First-principles data

| crystal | symmetry | case | functional | remark | isotropic component of the aluminum-27 hyperfine interaction [MHz] | b(²⁷Al) = (A_∥ − A_iso)/2 [MHz] |
|---|---|---|---|---|---|---|
| α-Al2O3 | R-3c | Ga on Al's site next to interstitial H, charge 0, spin 1/2, about C3 symmetry, nucleus: Al with 6 O at 1.85 to 1.98 Å, 3.67 Å from the atom with the most spin, mean of 3 alike, the lower in isotropic coupling's size of 2 such | r2SCAN on HSE06 geometries | this charge is never the stable one; the isotropic part lacks core polarization | 2.38 | 0.57 |
| AlN | - | germanium–oxygen complex (Ge_Al–O_N), charge +1, spin 1/2, about Cs symmetry, nucleus: Al with 4 N at 1.87 to 1.90 Å, 3.09 Å from the atom with the most spin, mean of 2 alike | PBEsol on HSE06 geometries | this charge is never the stable one; the isotropic part lacks core polarization | 24.4 | 1.57 |